DFT results

* NV⁻ + Si(side) in a diamond host with lattice strain (+1%, +1%, 0%) and isotopic fractions ¹³C = 0.7% and ²⁹Si = 3.5%: PBE (216 sites) and PyCCE isotropic ¹³C hyperfine coupling constant A_iso at C1 123 MHz, average number of nuclear-spin memories per center 0.262, Ramsey coherence time T_2* 2.61 µs, spin-echo decoherence time T2 1.42 ms